We ran PBEsol+SOC on CuF6Gd (R-3m, no. 166) and found that its net magnetic moment μ is 1.1 μ_B/atom. We ran r2SCAN on GeSeU (I4/mmm, no. 139) and found that its net magnetic moment μ is 0.7 μ_B/atom. When FeNi6Pd2 (C2/m, no. 12) is calculated with WC, the net magnetic moment μ is 0.8 μ_B/atom. When Cr2Si2Y (I4/mmm, no. 139) (+2% biaxial strain parallel to (001), zero out-of-plane strain) is calculated with TM, the net magnetic moment μ is 0.0 μ_B/atom. When Ti2Ir2CoCuAl2 (P-4m2) (spins 120° spiral) is calculated with PBEsol, the net magnetic moment μ is 0.0 μ_B/atom. We ran PBEsol on VMnCo4Ga2 (R-3m) (+3% biaxial strain in the (0001) plane) and found that its net magnetic moment μ is 0.8 μ_B/atom. When Cu3FeS4 (I-42m, no. 121) is calculated with PBEsol, the net magnetic moment μ is 0.3 μ_B/atom. We ran r2SCAN on AsMnRh (P-62m, no. 189) (up-up-down spin configuration) and found that its net magnetic moment μ is 0.4 μ_B/atom. We ran PBEsol on Mn3P (I-4) (+1.6% uniaxial strain along [001], other dimensions held) (remark: doubtful) and found that its net magnetic moment μ is 0.2 μ_B/atom. We ran PBEsol on AlFe2GaNi12 (I4/mmm, no. 139) and found that its net magnetic moment μ is 0.7 μ_B/atom. When Fe2Ni (Immm, no. 71) (+2% isotropic strain within the (010) plane) is calculated with PBEsol, the net magnetic moment μ is 2.0 μ_B/atom. We ran HSE06+D3 on Cl4Os (Cmmm, no. 65) (+1% isotropic strain within the (001) plane) and found that its net magnetic moment μ is 0.0 μ_B/atom.